DFT results

At the r2SCAN level, a nearest-neighbor S_C–H_i pair in 4H-silicon carbide (polytype 4H, defect charge +1, C position with 4-fold Si coordination at 1.89 Å) shows a Bader charge of one Si atom 0.4 Å from the defect center of 2.73 e, a ⟨q_Bader⟩ over 3 C atoms at 1.9 Å from the defect centre of -2.71 e, a ⟨q_Bader⟩ over 2 Si atoms at 3.0 Å from the defect centre of 2.74 e, a Bader charge of one Si atom 3.1 Å from the defect center of 2.73 e, a ⟨q_Bader⟩ over 3 Si atoms at 3.4 Å from the defect centre of 2.72 e and a ⟨q_Bader⟩ over 3 C atoms at 3.6 Å from the defect centre of -2.70 e. According to r2SCAN on r2SCAN+rVV10 geometries, a Si atom (in SiH2; bonded to 2 H, and to F and Si of the surface) of reacted Si2H6 (split into H4Si (with no bond to the surface) and FH2Si (with F from the slab, on Si)) on F-covered Si(100)-p(2×1) with all dimers doubly occupied (one F per dimer Si) (adsorption density 0.85 nm⁻²) (remark: other products may be lower) has a ground-state q_Bader(Si) of 2.26 e, a final-state partial charge on Si from Bader analysis, including the charge of the core hole of 1.29 e and a ΔN_Bader of the adsorbate (core-hole state minus ground state, overestimates charge transfer) of 1.08. At the r2SCAN on r2SCAN+rVV10 geometries level, a surface Si atom (bonded to O and 2 C, and to O of the adsorbate; 1.8 Å below the adsorbate-free surface's top heavy atom) beside reacted MeCHO (turned into C3H7O (with CH3 from the slab, on Si)) on amorphous SiO2 with surface densities of 2.1 OSi(CH3)3 and 2.1 OH per nm² (adsorption density 0.69 nm⁻²) (remark: one small patch, and a learned potential made the glass; the surface is metastable, as it has a lower form; other products may be lower) shows a ground-state q_Bader(Si) of 3.01 e and a final-state partial charge on Si from Bader analysis, including the charge of the core hole of 2.60 e. At the r2SCAN on r2SCAN+rVV10 geometries level, a Si atom (in C5H16NSi2; bonded to N and 3 C) of reacted SiMe3(NHSiMe3) (split into C5H16NSi2 (on N and Si) and CH3 (on Si)) on beta-Si3N4 (0001) (clean surface) (adsorption density 0.67 nm⁻²) (remark: the surface is metastable, as it has a lower form; other products may be lower) shows a ground-state q_Bader(Si) of 2.81 e, a final-state partial charge on Si from Bader analysis, including the charge of the core hole of 1.95 e and a ΔN_Bader of the adsorbate (core-hole state minus ground state, overestimates charge transfer) of 0.16.